Simulation summary

With r2SCAN, we obtain for rhombohedral GdAl3(BO3)4 [R32] an E_form of -3.07 eV atom⁻¹. With r2SCAN, we obtain for ZrO2 [P42/nmc] an ω_max of 745 cm⁻¹, a highest LO phonon frequency at Γ of 745 cm⁻¹, an average phonon frequency of 367 cm⁻¹, a Debye temperature from the first moment of the phonon density of states of 704 K, a widest phononic band gap of 0 cm⁻¹ and an energy of zero-point lattice vibrations of 68.2 meV atom⁻¹. When ZrO2 (fluorite, Fm-3m) is measured, the zone-centre LO phonon is 680 cm⁻¹.